crystal & space group & method & theoretical VBM–CBM gap [eV] \\
\hline
CsNa$_3$P$_2$Rb$_2$ & R$\bar{3}$m & PBEsol+D3 & 0.25 \\